Simulation summary

| Formula | Symmetry | Case | Method | Remark | Result |
|---|---|---|---|---|---|
| AgInI2 | - | isolated sheet, +1.6% uniaxial strain along a shortest lattice vector, other dimensions held | HSE06@PBE | - | ionization potential (IP) 6.00 eV |
| CsRbGe2Cl6 | Pm | +1.6% uniaxial strain along [100] | DFT (PBE) | doubtful | CBM effective mass 0.89 m₀ |
| Ba3ZrTi2O9 | Amm2 | - | r2SCAN meta-GGA | doubtful: it includes the strain energy of another functional's geometry | E_form -3.47 eV atom⁻¹ |
| Ni3Cu3InBi | Pm | -0.5% biaxial strain in the (001) plane | DFT (PBEsol) | - | unit cell dimension a 4.872 Å; lattice parameter b 4.200 Å; unit-cell parameter c 5.318 Å; ρ 10.54 g/cm3; mean nearest-neighbour distance 2.554 Å; shortest bond length from In to its first coordination sphere 2.648 Å |
| cubic perovskite SrVO3 | - | - | DFT (PBEsol) | - | isotropic Poisson ratio (VRH) 0.252; longitudinal wave speed cL in a polycrystal 8.031 km s⁻¹; transverse elastic wave velocity in the polycrystal 4.624 km s⁻¹; Debye temperature derived from elastic moduli 685.3 K |
| Hf2AuCuSi4 | P-4m2 | - | DFT (PBEsol) | - | density of states within about 0.2 eV of the Fermi energy 0.386 states/eV per atom |
| InAl7N8 | P4/mmm | - | DFT (PBEsol) | - | V/N 9.0 Å³/atom |
| Ge2TeSe | - | isolated sheet, -1% uniaxial strain along a shortest lattice vector | rSCAN | doubtful | E_vac − E_CBM 3.52 eV |